With GGA-PBEsol, we obtain for AgCo4Sn (space group F-43m) an elastic constant C44 of 39.02 GPa, a largest spin moment on one atom of 1.532 μB, a Poisson's ratio (Hill average) of 0.406, a longitudinal speed of sound in a polycrystal of 4.641 km/s, a transverse speed of sound in a polycrystal of 1.847 km/s and an elastic Debye temperature of 264.2 K.
Calculations on MoNb7 (space group I4/mmm, tetragonal) with GFN1-xTB (tight binding) yield an elastic constant C44 of 47.65 GPa and a Poisson's ratio (Hill average) of 0.334.